Computed values

chalcopyrite AgGaS<sub>2</sub> [No. 122] by r2SCAN -> average linear coefficient of thermal expansion (CTE) at 100 K 3.0 10⁻⁶/K, average linear coefficient of thermal expansion (CTE) at 200 K 6.2 10⁻⁶/K, average linear coefficient of thermal expansion (CTE) at 300 K 7.3 10⁻⁶/K, average linear coefficient of thermal expansion (CTE) at 400 K 7.8 10⁻⁶/K, average linear coefficient of thermal expansion (CTE) at 500 K 8.0 10⁻⁶/K; vs observed: linear thermal expansion coefficient 3.33 10⁻⁶/K (chalcopyrite, 301 K, average over axes, X-ray powder diffraction)